Computed values

* WN [Pm-3m], interstitial F, most stable site, F takes a site of N and pushes that atom out, F next to 4 W and 1 N, host N displaced off the lattice sites: r²SCAN d_min(F-W) 2.20 Å, d_min(F-N) 2.86 Å, d(F–V_N) with the vacancy at the nearest ideal N site 0.03 Å
* F-decorated Σ5 (310)[001] symmetric tilt grain boundary in bcc W, interstitial impurity, 1.26 impurity atoms per nm²: r²SCAN closest F-W approach 2.11 Å, F solute Bader net charge -0.83 e, change in grain boundary normal expansion with respect to the clean boundary 0.05 Å